Calculated properties

Ce1 Cr2 O8 Tl1 (space group C2/m, no. 12) by r2SCAN+U -> average electron effective mass 2.70 m_0
Ag3 Br8 Na4 (space group C2/m, no. 12) by HSE06 -> largest unsigned sphere-projected magnetic moment among silver sites 0.11 μB
Al2 La3 Zn1 (space group P-3m1, no. 164) by r²SCAN -> small-sphere absorption in water over the 400–700 nm range 14 μm²/μm³, small-sphere absorption in water over the 700–1350 nm range 3.7 μm²/μm³
Ba1 Ir1 (space group P63/mmc, no. 194) by r²SCAN -> enthalpy of formation -0.31 eV atom⁻¹
LiPdF3 (space group Immm) by HSE06 -> calculated electronic band gap 1.98 eV
ordered Hf0.5Zr0.5Au2 (space group P4/mmm, no. 123) by r²SCAN -> small-sphere absorption in water over the 400–700 nm range 12 μm²/μm³, small-sphere absorption in water over the 700–1350 nm range 5.4 μm²/μm³
O24 P5 W4 (space group Cc, no. 9) by r2SCAN+U shifted to the HSE06 gap -> calculated onset–gap separation (E_onset − E_gap) 0.02 eV, photon energy hν at the 10 per micron onset of direct absorption 3.84 eV, linear absorption coefficient (direct transitions, 589 nm) 0.00 per μm, theoretical maximum power conversion efficiency of a 0.5 μm thick solar cell from direct absorption 9.5 %
Ir1 Pt2 Te6 (space group P-31m, no. 162) by r2SCAN+rVV10 -> bulk modulus K 61 GPa
As1 O1 Pt1 Y1 (space group P4/nmm, no. 129) by r²SCAN -> principal EFG component Vzz at the Y site 9.22 ×10²¹ V/m², Y quadrupolar asymmetry parameter ηQ 0.00, principal EFG component Vzz at the As site -1.38 ×10²¹ V/m², As quadrupolar asymmetry parameter ηQ 0.00, unsigned quadrupole coupling constant (QCC) of As 10.4 MHz, highest ν_NQR(As) 5.18 MHz
C12H30N2O14 (space group P-1) by r2SCAN+rVV10 -> elastic constant C45 2.3 GPa, elastic constant C46 -1.2 GPa, elastic constant C56 -1.2 GPa
Al1 Sc2 (space group P63/mmc, no. 194) by r²SCAN -> shear modulus 50.8 GPa, E-modulus 124 GPa, Poisson's ratio 0.22, volumetric mass density 3.04 g/cc, B 73.2 GPa, universal anisotropic index 0.16
C1 O4 Sn2 (space group P212121, no. 19) by r2SCAN with spin–orbit coupling -> SOC-induced valence-band spin splitting 2 meV, CB spin splitting 33 meV
Au1 In1 Y1 (space group P63/mmc, no. 194) by r²SCAN -> mean Bader atomic volume of yttrium 15.4 Å^3, mean Bader atomic volume of gold 28.7 Å^3, mean Bader atomic volume of indium 24.5 Å^3
Zr3Co2Ge4 (space group C2/m) by r²SCAN -> mean Bader atomic volume of zirconium 14.6 Å^3, mean Bader atomic volume of cobalt 13.3 Å^3, mean Bader atomic volume of germanium 19.4 Å^3
K2 Pd1 Po2 (space group Immm, no. 71) by r2SCAN+rVV10 -> electron effective mass along b 0.21 m_0, me* along a 0.23 m_0, electron effective mass along c 8.0 m_0
In1 K2 O6 Pu1 (space group Fm-3m, no. 225) by r2SCAN+U -> calculated electronic band gap 1.84 eV